Calculated properties

r2SCAN+rVV10 shifted to the HSE06 gap run on C₁₂H₅Cl₅ [P1̄] finished: refractive index at 589 nm for light polarized at 34° to a = 1.67, refractive index at 589 nm in a direction 45° from the b axis = 1.96, principal refractive index at 589 nm (axis inclined 28° to c) = 2.08
r2SCAN+U shifted to the HSE06 gap run on Ba₂AcUO₆ [P2₁/c] finished: refractive index approximately perpendicular to (001) at a wavelength of 589 nm = 1.99, b-axis refractive index at 589 nm = 2.00, refractive index at 589 nm for light polarized at 4° to a = 2.01
r2SCAN shifted to the HSE06 gap run on BaZn₂(AsO₄)₂ [P2₁/c] finished: principal refractive index at 589 nm (axis inclined 11° to c) = 1.68, refractive index at 589 nm for light polarized at 13° to a = 1.69, b-axis refractive index at 589 nm = 1.69
r2SCAN shifted to the HSE06 gap run on BaY₂MgO₅ [Immm] finished: refractive index n_a at 589 nm = 1.96, b-axis refractive index at 589 nm = 1.98, c-axis refractive index at 589 nm = 1.98
r2SCAN+rVV10 shifted to the HSE06 gap run on PtS2 [P21/c] finished: principal refractive index at 589 nm (axis close to the bc-plane normal) = 2.60, principal refractive index at 589 nm (axis inclined 3° to c) = 3.62, b-axis refractive index at 589 nm = 3.64
r2SCAN+U shifted to the HSE06 gap run on Sc₂V₃O₈ [P1̄] finished: principal refractive index at 589 nm (axis inclined 44° to c) = 2.34, refractive index at 589 nm for light polarized at 18° to a = 2.57, refractive index at 589 nm in a direction 5° from the b axis = 4.42
r2SCAN+rVV10 shifted to the HSE06 gap run on KCaZnBr₅ [C2/c] finished: principal refractive index at 589 nm (axis close to the bc-plane normal) = 1.76, b-axis refractive index at 589 nm = 1.78, principal refractive index at 589 nm (axis inclined 8° to c) = 1.79
r2SCAN+rVV10 shifted to the HSE06 gap run on CsCdBrCl₂ [P4/mmm] finished: RI at 589 nm (polarization ⊥ c) = 1.87, c-axis refractive index at 589 nm = 1.92
r2SCAN+U shifted to the HSE06 gap run on UGeCl₆ [R3̄] finished: RI at 589 nm (polarization ⊥ c) = 2.05, c-axis refractive index at 589 nm = 2.07
r2SCAN+rVV10 shifted to the HSE06 gap run on CsAgPuCl₆ [P3̄1c] finished: RI at 589 nm (polarization ⊥ c) = 1.93, c-axis refractive index at 589 nm = 1.76
r2SCAN+U shifted to the HSE06 gap run on Sr₂ScWO₆ [R3̄] finished: RI at 589 nm (polarization ⊥ c) = 1.93, c-axis refractive index at 589 nm = 1.95
r2SCAN shifted to the HSE06 gap + SOC run on Rb₂YBiSe₄ [P2/m] finished: refractive index approximately perpendicular to (001) at a wavelength of 589 nm = 2.81, refractive index at 589 nm for light polarized at 6° to a = 3.31, b-axis refractive index at 589 nm = 3.42
r2SCAN shifted to the HSE06 gap run on Ca₂AlRuO₆ [C2/m] finished: principal refractive index at 589 nm (axis inclined 12° to c) = 2.59, refractive index at 589 nm for light polarized at 23° to a = 2.62, b-axis refractive index at 589 nm = 2.64
r2SCAN shifted to the HSE06 gap run on Li₂Ba₂Pb₇(P₄O₁₃)₂(P₂O₇)₂ [P1̄] finished: principal refractive index at 589 nm (axis inclined 37° to c) = 1.80, refractive index at 589 nm in a direction 38° from the b axis = 1.81, refractive index at 589 nm for light polarized at 49° to a = 1.82
r2SCAN shifted to the HSE06 gap + SOC run on Ra₂PoBr₂ [P3̄m1] finished: RI at 589 nm (polarization ⊥ c) = 2.28, c-axis refractive index at 589 nm = 2.19
r2SCAN+U shifted to the HSE06 gap run on CrVO3 [P1] finished: refractive index at 589 nm in a direction 37° from the b axis = 2.43, refractive index at 589 nm for light polarized at 44° to a = 2.49, principal refractive index at 589 nm (axis inclined 44° to c) = 2.54
r2SCAN+rVV10 shifted to the HSE06 gap run on C₁₆H₉N₃O₂S₂ [P2₁] finished: b-axis refractive index at 589 nm = 1.70, principal refractive index at 589 nm (axis close to the bc-plane normal) = 2.21, principal refractive index at 589 nm (axis inclined 9° to c) = 3.09
r2SCAN+rVV10 shifted to the HSE06 gap run on Ca₆AsP₂Cl₃ [C2/m] finished: index of refraction at 589 nm for light polarized perpendicular to the ab-plane = 2.47, b-axis refractive index at 589 nm = 2.63, refractive index n_a at 589 nm = 2.63
r2SCAN shifted to the HSE06 gap run on Ag₆Mo₁₀O₃₃ [P1̄] finished: refractive index at 589 nm for light polarized at 52° to a = 2.35, refractive index at 589 nm in a direction 37° from the b axis = 2.38, refractive index approximately perpendicular to (001) at a wavelength of 589 nm = 2.51
r2SCAN+rVV10 shifted to the HSE06 gap run on GeS [I4/m] finished: RI at 589 nm (polarization ⊥ c) = 3.36, c-axis refractive index at 589 nm = 3.01 [lab value: GeS (Pnma): refractive index 3.48 (at 589 nm)]
r2SCAN shifted to the HSE06 gap run on CsBa₂NpO₅ [Immm] finished: refractive index n_a at 589 nm = 1.90, b-axis refractive index at 589 nm = 1.92, c-axis refractive index at 589 nm = 1.99
r2SCAN+rVV10 shifted to the HSE06 gap run on RbMgInP₂ [C2/m] finished: principal refractive index at 589 nm (axis inclined 36° to c) = 2.77, refractive index at 589 nm for light polarized at 44° to a = 3.02, b-axis refractive index at 589 nm = 3.16
r2SCAN+U shifted to the HSE06 gap run on Li4AlCr3O8 [P2/m] finished: index of refraction at 589 nm for light polarized perpendicular to the ab-plane = 1.88, refractive index n_a at 589 nm = 2.01, b-axis refractive index at 589 nm = 2.01
r2SCAN+rVV10 shifted to the HSE06 gap run on AlOCl [Pca2₁] finished: refractive index n_a at 589 nm = 1.61, b-axis refractive index at 589 nm = 1.69, c-axis refractive index at 589 nm = 1.62